Calculated properties

compound & space group & functional & remark & energy relative to the composition-weighted average of Nb$_{2}$Au$_{3}$ and Ta$_{2}$Au$_{3}$ in their I4/mmm forms [meV/atom] \\
\hline
TaNbAu$_{3}$ & Cmcm & r2SCAN+SOC & doubtful: it includes the strain energy of another functional's geometry & -1.863 \\